DFT results

rev-vdW-DF2 run on Ga2AsSeCl [No. 31] finished: cell volume per atom = 25.3 A^3/atom
r²SCAN+rVV10 run on NaTlCl2 [Fd-3m] finished: cell volume per atom = 26.7 A^3/atom
r2SCAN run on LiScS2 [I41/amd] finished: cell volume per atom = 17.8 A^3/atom
r2SCAN run on ScTiAl3C4 [No. 186] finished: cell volume per atom = 11.3 A^3/atom